According to r2SCAN+rVV10 on rev-vdW-DF2 geometries, an ordered monolayer of the thiol C18H38S (R-SH → RS* + H*, R = octadecyl, H* on a surface anion) on pristine RuO$_{2}$(110) (2.55 molecules per nm², 1 per cell) (remark: this kind of calculation missed its lab check; r2SCAN+rVV10's magnetism here may be an artefact; such changes were mostly too negative; without spin, though the layer may be magnetic) has a coating-induced work function change of -0.67 eV.
At the transition-state theory on r2SCAN+rVV10 with PBEsol's prefactor level, one Co adatom at the triangular-microfaceted B step of the Zr(0001) surface (remark: this method missed its lab check on barriers; functionals disagree on its spin; the slab's magnetism may be an artefact; the prefactor is assumed, and may be tenfold off; only a scale, as the barrier is under 3 kT) shows a step-edge exchange rate per path for adatom descent at 100 °C of 3.8e+11 s⁻¹, a step-edge exchange rate per path for adatom descent at 250 °C of 7.8e+11 s⁻¹ and a step-edge exchange rate per path for adatom descent at 400 °C of 1.2e+12 s⁻¹.